First-principles data

The reaction O-SiHCl2* + N2O → O-SiCl2(OH)* + N2 (oxidant's insertion; following O-H* + SiHCl3 → O-SiHCl2* + HCl; the grafted Si is bonded to one O of the surface) on OH-terminated α-cristobalite SiO2(101) with 4.9 OH nm⁻² as single silanols (slab area 1.63 nm² per cell) was studied in rev-vdW-DF2//r2SCAN+rVV10 (remark: not checked against measurements), where its E_act (adsorbed reactants → TS) equals 1.91 eV, its E_TS relative to the separated reactants equals 1.68 eV, its reverse barrier from the adsorbed products equals 5.31 eV and its overall energy barrier including desorption (largest rise from any state to a subsequent one) equals 1.91 eV. The etch step (*Ge)SiH2(OH) + HF(g) → *GeH + SiH2F(OH)(g) (HF breaking the last Si-Ge back bond) on Ge(111) with a single hydrogen atom chemisorbed on each first-layer germanium atom (supercell cross-section 1.25 nm²) was studied in rev-vdW-DF2//r2SCAN+rVV10 (remark: r2SCAN+rVV10 missed its lab check on barriers), where its E_act (adsorbed reactants → TS) equals 1.45 eV, its barrier height relative to the separated reactants equals 1.06 eV and its reverse barrier from the adsorbed products equals 2.21 eV.